Fe₅Sn in Cmmm; r2SCAN meta-GGA; site moments (Sn) -0.08 μB
Sr₂LaWN₄ in Pmn2₁; r2SCAN meta-GGA; mean Bader charge (Sr) 1.43 e; mean Bader charge (La) 1.49 e; mean Bader charge (W) 2.36 e; mean Bader charge (N) -1.68 e
Fe5IrSi2 in P-4m2; r2SCAN meta-GGA; log moment slope with log volume 1.28; hydrostatic bulk modulus 194 GPa
Rb₃ReH₈ in I4̄2m; r2SCAN shifted to the HSE06 gap; refractive index at 589 nm (across c) 1.85; refractive index at 589 nm (along c) 1.81
Ba₃SrIr in Cc; r2SCAN+rVV10; shear modulus 6.7 GPa; Young's modulus 16.8 GPa; Poisson ratio 0.25; density 4.64 g/cm³; hydrostatic bulk modulus 11.1 GPa; universal anisotropy index 0.70
Cu₂RhSn in P4/mmm; r2SCAN meta-GGA (remark: metallic, and in good metals electrons carry most of the heat); bulk over shear modulus 2.82; longitudinal sound speed 4.88 km/s; transverse sound speed 2.39 km/s; mean sound speed 2.69 km/s; Debye temperature 330 K; minimum lattice thermal conductivity 0.91 W/(m K)
Sc₂AgGa₃ in P3m1; r2SCAN meta-GGA; unscreened plasma energy of free electrons 2.49 eV; least unscreened plasma energy over polarisations 1.67 eV; lowest plasmon 13.56 eV; sunlight absorbed by an opaque piece 46 %; daylight through a 10 nm film 18 %; width of hyperbolic range 0.00 eV
Rh₃PtZn₄ in P4/mmm; r2SCAN meta-GGA; unscreened plasma energy of free electrons 6.09 eV; least unscreened plasma energy over polarisations 5.17 eV; lowest plasmon 19.24 eV; plasmonic quality −ε1/ε2 at 633 nm 0.14; sunlight absorbed by an opaque piece 36 %; daylight through a 10 nm film 27 %
Sr2Pt3CuSi4 in P-4m2; r2SCAN meta-GGA; calculated band gap 0.0 eV
Li₃BN₂ in P4₂/mnm; r2SCAN meta-GGA; bulk over shear modulus 1.45; longitudinal sound speed 8.98 km/s; transverse sound speed 5.39 km/s; mean sound speed 5.96 km/s; Debye temperature 845 K; minimum lattice thermal conductivity 2.5 W/(m K)
Pt2PdIn in P21/m; r2SCAN meta-GGA; nearest neighbours (Pd–In) 2.73 Å; nearest neighbours (Pt–Pt) 2.77 Å
Y₃CSe in C2/c; r2SCAN meta-GGA; mean Bader charge (Y) 1.34 e; mean Bader charge (C) -2.43 e; mean Bader charge (Se) -1.59 e
CaYAgSe₃ in C2/m; r2SCAN meta-GGA; field gradient Vzz (Y) 1.05 ×10²¹ V/m²; field gradient's asymmetry (Y) 0.72
Rh₅IrPt₆ in Immm; r2SCAN meta-GGA; interband ε2 (0.5 eV) 120; interband ε2 (0.75 eV) 72; interband ε2 (1 eV) 54; interband ε2 (1.25 eV) 44; interband ε2 (1.5 eV) 37; interband ε2 (2 eV) 25
AgAl in P2₁/m; r2SCAN meta-GGA; states at the Fermi level per eV per atom of its element (Ag 4d) 0.041; states at the Fermi level per eV per atom of its element (Al 3p) 0.24
SrIn₂I₄ in C2/m; r2SCAN+rVV10; nearest neighbours (In–In) 3.21 Å; nearest neighbours (Sr–I) 3.23 Å